DFT results

Calculations on the (101) face of Ba₃Lu₂O₆ [I4/mmm] with DFT-r2SCAN yield a specific surface energy of 0.75 J m⁻².
Calculations on Ni₂SnO₄ [Fd3̄m] with PBEsol+DMFT at 600 K, paramagnetic yield a largest instantaneous local magnetic moment along one axis from DMFT of 1.90 Bohr magnetons, a largest PM-state long-lived site magnetic moment along one axis calculated with DMFT of 1.87 Bohr magnetons and a calculated energy gap of the paramagnetic state from dynamical mean-field theory of 2.38 eV.